Zr<sub>2</sub>Te (P6<sub>3</sub>/mmc) (at the lattice parameters of Ti<sub>2</sub>Te) was studied in HSE06, where its bulk modulus B<sub>0</sub> equals 207 GPa. Within r2SCAN, HfTiBr<sub>6</sub> (Fm-3m) (remark: not the ground state) is found to have a bulk modulus B<sub>0</sub> of 34 GPa. Within MACE-MPA-0 (machine-learned potential), K<sub>2</sub>MnBr<sub>4</sub> (I4/mmm) (at the lattice parameters of Rb<sub>2</sub>MnBr<sub>4</sub>) is found to have a bulk modulus B<sub>0</sub> of 12 GPa. Within SevenNet-0 (machine-learned potential), NbVN<sub>2</sub> (Pmm2) is found to have a bulk modulus B<sub>0</sub> of 305 GPa. Within r2SCAN, Ta<sub>2</sub>AgCo<sub>3</sub>Ni<sub>2</sub> (Cmmm) is found to have a bulk modulus B<sub>0</sub> of 227 GPa. CuMn<sub>2</sub>NbO<sub>6</sub> (R3) was studied in PBEsol, where its bulk modulus B<sub>0</sub> equals 128 GPa. Within PBEsol, Fe7InN2 (Fm-3m) is found to have a bulk modulus B<sub>0</sub> of 97 GPa. TaReGe (P-62m) was studied in PET-OMat-S (machine-learned potential), where its bulk modulus B<sub>0</sub> equals 227 GPa. LuNiSi (I41md) (on the lattice of CeNiSi) was studied in PBEsol, where its bulk modulus B<sub>0</sub> equals 86 GPa. Hf<sub>2</sub>Ag<sub>2</sub>ZnF<sub>14</sub> (C2/m) was studied in SevenNet-l3i5 (machine-learned potential), where its bulk modulus B<sub>0</sub> equals 72 GPa. Within PET-OMat-S (machine-learned potential), Fe<sub>6</sub>GaCd (P4/mmm) (at the lattice parameters of Fe<sub>6</sub>GaIn) is found to have a bulk modulus B<sub>0</sub> of 128 GPa. Within PET-OMat-S (machine-learned potential), MnCo2Ni (P4/mmm) (remark: not the ground state) is found to have a bulk modulus B<sub>0</sub> of 118 GPa. Within PBEsol, SrPtBr<sub>6</sub> (R-3) (at the lattice parameters of SrNiBr<sub>6</sub>) is found to have a bulk modulus B<sub>0</sub> of 41 GPa. Within PET-OMat-S (machine-learned potential), Ba<sub>6</sub>AlSbP (P-6) is found to have a bulk modulus B<sub>0</sub> of 22 GPa. Within PBEsol, Ti<sub>2</sub>CoAl<sub>5</sub> (C2/m) is found to have a bulk modulus B<sub>0</sub> of 121 GPa. Sb<sub>2</sub>Ga<sub>2</sub>S<sub>5</sub>Se (C2) was studied in PBEsol, where its bulk modulus B<sub>0</sub> equals 34 GPa.